First-principles data

Compound	Case	Functional	Remark	Result
reaction N(CH3)2* → CH3NCH2* + H* on Si-terminated tetragonal MoSi2(112) precovered with 1.6 N(CH3)2 per nm²	slab cell with a surface area of 1.24 nm²	rev-vdW-DF2	not checked against measurements	ΔE of reaction with adsorbates at infinite separation 0.33 eV
MoO2(C2H4)Br* fragmentation step giving MoO2Br* + C2H4* on an Mo(110) slab	-	optB88-vdW//rev-vdW-DF2	this method puts whole depositions too far uphill	ΔE of reaction with adsorbates at infinite separation -0.22 eV
reaction B2* → 2 B* on Si-terminated MnP-type RhSi(011) (axes b < a < c)	-	rev-vdW-DF2	not checked against measurements	ΔE of reaction with adsorbates at infinite separation 0.86 eV
a-Si3N4 slab terminated by NH2 (4.3 nm⁻²) and NH (4.3 nm⁻²)	reaction N-H* + Ru(tmm)(CO)3 → N-Ru(CO)3(tmm·H)* (Ru(tmm)(CO)3 = tricarbonyl(trimethylenemethane)ruthenium) at a full inhibitor layer of butylamine (bound by BuNH2 → C4H11N*; 1.7 per nm²), in-plane cell area 1.16 nm²	r2SCAN+rVV10	not checked against measurements; its edge-sharing tetrahedra may be unusually reactive; one patch of a glass that a learned potential made; other bonds change too; the slab has a lower form	reaction energy before product desorption, relative to the separated reactants -0.86 eV
clean (110) facet of W	reaction SiMe2(nOct)(NMe2) → SiC11H26N* + CH3* (SiMe2(nOct)(NMe2) = (dimethylamino)dimethyl(octyl)silane), in-plane cell area 1.48 nm²	RPBE//r2SCAN+rVV10	not checked against measurements	adsorbed-product state energy with respect to the isolated reactants (with annealing of the surface) 0.30 eV
loss of one F atom from adsorbed CF2 to the Ru(0001) surface, leaving CF* and F*	-	r2SCAN+rVV10//rev-vdW-DF2	not checked against measurements	ΔE of reaction with adsorbates at infinite separation -1.41 eV
the reaction Mo(NH3)Cl5* → Mo(NH3)Cl4* + Cl* on Mo/N-terminated β-Mo2N(001)	-	RPBE//rev-vdW-DF2	this method puts whole depositions too far uphill	ΔE of reaction with adsorbates at infinite separation -2.41 eV
scission of surface-bound Co(CO)3(NO) into surface-bound Co(CO)2(NO) and CO on the Al/Co termination of CoAl(110)	-	RPBE//rev-vdW-DF2	this method puts whole depositions too far uphill	ΔE of reaction with adsorbates at infinite separation -1.84 eV